Simulation summary

Ag2HfF6 [P-3m1] by HSE06 -> ΔH_f -2.65 eV/atom
Ag2Se [Pnma] by r²SCAN+rVV10 -> ΔH_f -0.11 eV/atom; vs observed: Ag2Se (P212121): formation enthalpy = -9 kcal/mol (298 K)
Li₄Ni₃AlO₈ [C2/m, no. 12] by r²SCAN -> ΔH_f -1.90 eV/atom
K₂Bi₃Te₆ [C2/m, no. 12] by r²SCAN -> ΔH_f -0.53 eV/atom
Cu₂GeO₄ [I4̄2m, no. 121] by r²SCAN -> ΔH_f -1.10 eV/atom
MoNiAs2 [P21/m] by PBE -> ΔH_f -0.25 eV/atom
V₃Mo₂F₁₂ [P3̄1m, no. 162] by r²SCAN+U -> ΔH_f -2.74 eV/atom
Tl₂Hg₂PdCl₈ [C2/m, no. 12] by r²SCAN+rVV10 -> ΔH_f -0.97 eV/atom
U₃B₁₆ [Amm2, no. 38] by PBE -> ΔH_f -0.30 eV/atom
2H-SnS2 [P-3m1] by r²SCAN+rVV10 -> ΔH_f -0.52 eV/atom; vs observed: formation enthalpy = -153.6 kJ/mol (hexagonal, 298.15 K)
HgCl₂ [Cmc2₁, no. 36] by r²SCAN+rVV10 -> ΔH_f -0.84 eV/atom; vs observed: HgCl2 (orthorhombic, Pnma): formation enthalpy = -224.3 kJ/mol, or -0.7749 eV/atom
CsGaB₂O₅ [C2, no. 5] by r²SCAN+rVV10 -> ΔH_f -2.43 eV/atom
Cs₂Li₂TiSe₄ [P4₂/mcm, no. 132] by r²SCAN+rVV10 -> ΔH_f -1.51 eV/atom
BaAuP [P6̄m2, no. 187] by r²SCAN -> ΔH_f -1.03 eV/atom
CePt2Sn2 [P4/nmm] by r²SCAN -> ΔH_f -0.91 eV/atom
Rb₂FeCl₆ [I4/mmm, no. 139] by PBE -> ΔH_f -1.30 eV/atom